{"formula": "monoclinic lead cadmium sulfide PbCd2S3", "sg": "No. 9", "case": "Cc atomic arrangement", "xc": "MACE-MPA-0 (machine-learned potential)", "polycrystalline shear modulus in the Voigt-Reuss-Hill approximation [GPa]": 5.55, "E_VRH [GPa]": 15.78, "ω_max(Γ) of the simulation cell [1/cm]": 251.2, "energy difference ΔE with respect to the Imm2 ordered configuration [meV per atom]": -1.223, "ν (Hill average)": 0.422, "longitudinal wave velocity of the polycrystalline aggregate [km s⁻¹]": 2.849}
{"formula": "ZrTiO4", "sg": "Cmmm", "xc": "DFT (PBE)", "length of lattice vector a [Å]": 6.704, "lattice parameter b [Å]": 6.776, "c-axis length [Å]": 3.130, "theoretical density [g/cm³]": 4.744, "average distance from each atom to its closest neighbor [Å]": 2.005, "minimum distance from O to its nearest neighbors [Å]": 1.976, "experiment": "ZrTiO4 (orthorhombic, Pbcn): density = 5.06 g/cm³"}
{"formula": "orthorhombic Sn4Ge3Si3", "sg": "No. 44", "case": "[001] axis strained uniaxially by +0.75%", "xc": "DFT (PBE)", "length of lattice vector a [Å]": 4.232, "lattice parameter b [Å]": 4.261, "c-axis length [Å]": 30.55, "theoretical density [g/cm³]": 4.684, "average distance from each atom to its closest neighbor [Å]": 2.569, "minimum distance from Si to its nearest neighbors [Å]": 2.498}
{"formula": "monoclinic Y4N3F3", "sg": "No. 5", "xc": "DFT (PBEsol)", "V/N [A^3/atom]": 15.4}